{"compound": "2H-molybdenum disulfide", "system": "Si_S center", "method": "HSE06 hybrid DFT", "remark": "not converged with the cell's size", "classical activation energy for non-radiative electron capture by a centre of charge 0 [eV]": 1.65, "free-to-bound emission peak (radiative electron capture, initial q = 0) [eV]": 0.82}